Calculated properties

a mean-field microkinetic model on RPBE//rev-vdW-DF2 (worse than guessing on published processes) run on Ru growth on Ru(10-15) by thermal ALD, half-cycle A: RuO4, half-cycle B: NH3, doses: 10 Pa for 2 s then 100 Pa for 10 s, with 5 s purges (remark: this model missed its lab check; every site acts as a step edge in the model; etching; that may be false, as this functional puts deposition too far uphill; etching may be this functional's error) finished: net Ru gain per ALD cycle at a substrate temperature of 300 °C = -2.9 atoms/nm², net Ru gain per ALD cycle at a substrate temperature of 400 °C = -58 atoms/nm²